Formula  Symmetry  Method  Result
SrPdAuAl2  P4/nmm  DFT (r2SCAN)  absorptive part of the interband relative permittivity at 3 eV 6.0; absorptive part of the interband relative permittivity at 5 eV 5.7
hexagonal SrIr  P6$_3$/mmc  r²SCAN+rVV10  absorptive part of the interband relative permittivity at 0.5 eV 16; absorptive part of the interband relative permittivity at 0.75 eV 20; absorptive part of the interband relative permittivity at 1 eV 17; absorptive part of the interband relative permittivity at 1.25 eV 12; absorptive part of the interband relative permittivity at 1.5 eV 9.1; absorptive part of the interband relative permittivity at 2 eV 15
rhombohedral NiSnBi  R$\bar{3}$m  r²SCAN+rVV10  absorptive part of the interband relative permittivity at 3 eV 14; absorptive part of the interband relative permittivity at 5 eV 7.6
Cu5Sn  C2/m  DFT (r2SCAN)  absorptive part of the interband relative permittivity at 0.5 eV 49; absorptive part of the interband relative permittivity at 0.75 eV 33; absorptive part of the interband relative permittivity at 1 eV 19; absorptive part of the interband relative permittivity at 1.25 eV 11; absorptive part of the interband relative permittivity at 1.5 eV 6.8; absorptive part of the interband relative permittivity at 2 eV 10
tetragonal Zr$_5$Ga  P4/mmm  DFT (r2SCAN)  absorptive part of the interband relative permittivity at 0.5 eV 80; absorptive part of the interband relative permittivity at 0.75 eV 55; absorptive part of the interband relative permittivity at 1 eV 39; absorptive part of the interband relative permittivity at 1.25 eV 32; absorptive part of the interband relative permittivity at 1.5 eV 27; absorptive part of the interband relative permittivity at 2 eV 20
monoclinic La$_4$Bi$_2$SbP  P2/m  r²SCAN+rVV10  absorptive part of the interband relative permittivity at 3 eV 11; absorptive part of the interband relative permittivity at 5 eV 9.6
hexagonal ScRhP  P$\bar{6}$2m  DFT (r2SCAN)  absorptive part of the interband relative permittivity at 0.5 eV 31; absorptive part of the interband relative permittivity at 0.75 eV 20; absorptive part of the interband relative permittivity at 1 eV 12; absorptive part of the interband relative permittivity at 1.25 eV 12; absorptive part of the interband relative permittivity at 1.5 eV 15; absorptive part of the interband relative permittivity at 2 eV 15
tetragonal Mg$_2$TiPt$_9$  P4/mmm  DFT (r2SCAN)  absorptive part of the interband relative permittivity at 3 eV 16; absorptive part of the interband relative permittivity at 5 eV 5.1
orthorhombic Ba$_3$Ga$_5$  Cmcm  DFT (r2SCAN)  absorptive part of the interband relative permittivity at 3 eV 14; absorptive part of the interband relative permittivity at 5 eV 5.5
tetragonal La$_2$Zn$_4$GaGe$_3$  P$\bar{4}$m2  DFT (r2SCAN)  absorptive part of the interband relative permittivity at 3 eV 19; absorptive part of the interband relative permittivity at 5 eV 7.4
orthorhombic Sr$_2$Cu$_2$ZnAl  Ibam  DFT (r2SCAN)  absorptive part of the interband relative permittivity at 0.5 eV 65; absorptive part of the interband relative permittivity at 0.75 eV 30; absorptive part of the interband relative permittivity at 1 eV 29; absorptive part of the interband relative permittivity at 1.25 eV 23; absorptive part of the interband relative permittivity at 1.5 eV 24; absorptive part of the interband relative permittivity at 2 eV 11
monoclinic YMg$_5$Ag$_6$  P2/m  DFT (r2SCAN)  absorptive part of the interband relative permittivity at 3 eV 5.6; absorptive part of the interband relative permittivity at 5 eV 3.7
hexagonal Sc$_3$Ir$_2$PdSn$_3$  P$\bar{6}$2m  DFT (r2SCAN)  absorptive part of the interband relative permittivity at 3 eV 20; absorptive part of the interband relative permittivity at 5 eV 10
orthorhombic BaCuZn$_3$  Cmcm  DFT (r2SCAN)  absorptive part of the interband relative permittivity at 3 eV 11; absorptive part of the interband relative permittivity at 5 eV 4.1
rhombohedral Ca$_3$Y$_3$ScS$_8$  R$\bar{3}$m  DFT (r2SCAN)  absorptive part of the interband relative permittivity at 3 eV 0.41; absorptive part of the interband relative permittivity at 5 eV 4.1
tetragonal VNi$_6$Sn  P4/mmm  DFT (r2SCAN)  absorptive part of the interband relative permittivity at 0.5 eV 42; absorptive part of the interband relative permittivity at 0.75 eV 77; absorptive part of the interband relative permittivity at 1 eV 56; absorptive part of the interband relative permittivity at 1.25 eV 67; absorptive part of the interband relative permittivity at 1.5 eV 56; absorptive part of the interband relative permittivity at 2 eV 31
monoclinic Rh$_5$Zn  C2/m  DFT (r2SCAN)  absorptive part of the interband relative permittivity at 3 eV 17; absorptive part of the interband relative permittivity at 5 eV 5.3
tetragonal Sr$_2$IrAu$_3$Ga$_4$  P$\bar{4}$m2  DFT (r2SCAN)  absorptive part of the interband relative permittivity at 3 eV 7.6; absorptive part of the interband relative permittivity at 5 eV 6.3
tetragonal Ir$_2$ZrIn  I4/mmm  DFT (r2SCAN)  absorptive part of the interband relative permittivity at 3 eV 19; absorptive part of the interband relative permittivity at 5 eV 14
CaIn4SnSe8  R3m  r²SCAN+rVV10  absorptive part of the interband relative permittivity at 3 eV 5.0; absorptive part of the interband relative permittivity at 5 eV 11
orthorhombic PtAs$_2$  Pnnm  DFT (r2SCAN)  absorptive part of the interband relative permittivity at 0.5 eV 0.46; absorptive part of the interband relative permittivity at 0.75 eV 2.1; absorptive part of the interband relative permittivity at 1 eV 3.8; absorptive part of the interband relative permittivity at 1.25 eV 4.8; absorptive part of the interband relative permittivity at 1.5 eV 18; absorptive part of the interband relative permittivity at 2 eV 23
tetragonal Zr$_4$Au$_3$  I4/mmm  DFT (r2SCAN)  absorptive part of the interband relative permittivity at 0.5 eV 60; absorptive part of the interband relative permittivity at 0.75 eV 32; absorptive part of the interband relative permittivity at 1 eV 24; absorptive part of the interband relative permittivity at 1.25 eV 27; absorptive part of the interband relative permittivity at 1.5 eV 30; absorptive part of the interband relative permittivity at 2 eV 22
tetragonal LaAuSb$_2$  P4/nmm  r²SCAN+rVV10  absorptive part of the interband relative permittivity at 3 eV 15; absorptive part of the interband relative permittivity at 5 eV 6.7
orthorhombic La$_3$RhAg$_2$  Cmmm  DFT (r2SCAN)  absorptive part of the interband relative permittivity at 3 eV 11; absorptive part of the interband relative permittivity at 5 eV 6.4